Computed values

InPt₂Ba₂ in C2/c, monoclinic, (100) face, 10.1 Å thick by r²SCAN+D3(BJ)-ATM => work function φ 2.26 eV
WNb₂HfN₄ in P-6m2, hexagonal, (11-20) face, 5.9 Å thick by r2SCAN => work function φ 3.95 eV
bcc Cr, (311) face, 4.7 Å thick by MS1 (remark: doubtful) => work function φ 3.90 eV; vs experimental value: Cr (Im-3m): work function 4.51 eV (mean of several measurements)
Ni₄PtCo₄ in I4/mmm, tetragonal, (110) face, 10.6 Å thick by PBEsol => work function φ 4.98 eV
NbW₂TiO₈ in Cmmm, orthorhombic, (010) face, 10.3 Å thick by PBEsol => work function φ 4.92 eV
NiBaF₆, (11-20)-oriented slab, approximately 11 Å thick, with Br on the outermost F sites by r2SCAN => work function φ 5.06 eV
MoWGe₂ in P-6m2, hexagonal, (11-20) face, 6.3 Å thick by HSE06 => work function φ 4.43 eV
Cu₅CoY₆ in Immm, orthorhombic, (001) face, 21.6 Å thick by BEEF-vdW => work function φ 3.36 eV
In₄Ti₅ in I4/mmm, tetragonal, (110) face, 21.4 Å thick by HSE06 => work function φ 4.57 eV
Ga₂Ta₄N in Pbam, orthorhombic, (100) face, 10.8 Å thick by HSE12s => work function φ 4.42 eV
Cu₂AgMg in I4/mmm, tetragonal, (100) face, 9.6 Å thick by HSE06 (remark: doubtful: the k-mesh, or the interpolation on it, may be too coarse) => work function φ 3.79 eV
Ni₄GeSi in Pmn2₁, orthorhombic, (100) face, 7.5 Å thick by EV93 => work function φ 4.38 eV
SrCo2N2 in I4/mcm, (100) surface, 9.0 Å film by r2SCAN => work function φ 3.36 eV
AlPt₂Mg in I4/mmm, tetragonal, (100) face, 10.2 Å thick by vdW-DF-cx => work function φ 4.28 eV
NbHf₄N₅ in I4/m, tetragonal, (001) face, 9.0 Å thick by GAM => work function φ 2.50 eV
Ni₄MnGe, (100)-oriented slab, thickness t ≈ 11 Å (ordered-cell indices), Fe substitution at the outermost Ni sites by r2SCAN (remark: doubtful) => work function φ 3.83 eV
PtY₃Mg₃Si₂ in P-62m, hexagonal, (10-10) face, 18.6 Å thick by HISS+SOC => work function φ 2.89 eV
MnAsS₄, As_S⁰ center (next to 1 As and 2 Mn) in a sheet, supercell of 36 atoms by PBEsol => work function φ 5.66 eV
CuPd₂Sc₃ in P4/mmm, tetragonal, (110) face, 6.9 Å thick by r2SCAN => work function φ 3.56 eV
Pd₂ScLa in P4/mmm, tetragonal, (110) face, 11.9 Å thick by r2SCAN => work function φ 2.89 eV
Sn₃AgNi₃ in Cm, monoclinic, (010) face, 6.1 Å thick by r²SCAN+rVV10 => work function φ 4.52 eV
CaGa2Al in Pnma, (001) surface, 11.2 Å film by HSE06 => work function φ 3.71 eV
CoHfSi in Pnma, orthorhombic, (010) face, 7.6 Å thick by r²SCAN+rVV10 => work function φ 4.49 eV
GaNiPtSc in P6₃mc, hexagonal, (10-10) face, 7.2 Å thick by PBEsol => work function φ 4.04 eV